Q: What does r2SCAN+rVV10//rev-vdW-DF2 give for SiCl$_{3}$N(CH$_{3}$)$_{2}$* → SiCl$_{2}$N(CH$_{3}$)$_{2}$* + Cl* on the Si-terminated TaSi$_{2}$(10$\bar{1}$2) surface (remark: not checked against measurements)?
A: The energy of reaction with all species adsorbed separately is -1.53 eV.